Simulation summary

r2SCAN gives Mg2Sc (P6/mmm, hexagonal) a shear modulus of 28.5 GPa, a Young's modulus of 71.1 GPa, a Poisson ratio of 0.25, a density of 2.21 g/cm³, a hydrostatic bulk modulus of 46.7 GPa and a universal anisotropy index of 0.72.
r2SCAN gives Mg4Pt3 (R-3m, rhombohedral) a plasma frequency of 5.11 eV, a rms Fermi velocity of 7.57 ×10⁵ m/s, a resistivity times mean free path of 15.2 ×10⁻¹⁶ Ω m², a lowest plasma frequency of 4.36 eV, a highest plasma frequency of 5.45 eV and a resistivity times mean free path along best axis of 13.8 ×10⁻¹⁶ Ω m².
r2SCAN predicts that AgAs3Cu4Sr2 (P-4m2, tetragonal) has a states at the Fermi level per eV per atom of its element (Sr 4d) of 0.18, a states at the Fermi level per eV per atom of its element (Cu 3d) of 0.14, a states at the Fermi level per eV per atom of its element (Ag 4d) of 0.039, a states at the Fermi level per eV per atom of its element (As 4s) of 0.014 and a states at the Fermi level per eV per atom of its element (As 4p) of 0.40.
r2SCAN gives Fe6Ge4HfSi2 (P6/mmm, hexagonal) a states at Fermi level with spin-orbit coupling of 0.30 per eV per atom.
r2SCAN predicts that CoGa3Y (Pm-3m, cubic) has a reflectance (450 nm) of 58 %, a reflectance (550 nm) of 57 %, a reflectance (633 nm) of 55 % and a reflectance (650 nm) of 55 %.
r2SCAN predicts that C6Ga2Mn21 (C2, monoclinic) has a nearest neighbours (Mn–C) of 2.08 Å, a nearest neighbours (Mn–Mn) of 2.39 Å and a nearest neighbours (Mn–Ga) of 2.51 Å.
r2SCAN+rVV10 predicts that orthorhombic BF4H4N has a field gradient Vzz (N) of 0.196 ×10²¹ V/m², a field gradient's asymmetry (N) of 0.97, a quadrupole coupling size (N) of 0.097 MHz, a highest NQR line (N) of 0.096 MHz, a field gradient Vzz (B) of -0.025 ×10²¹ V/m² and a field gradient's asymmetry (B) of 0.10.
HSE06 gives Cs2GeO12W3 (C2, monoclinic) a computed least direct gap of 4.21 eV, a computed band gap with spin-orbit coupling of 4.11 eV and a computed least direct gap with spin-orbit coupling of 4.19 eV.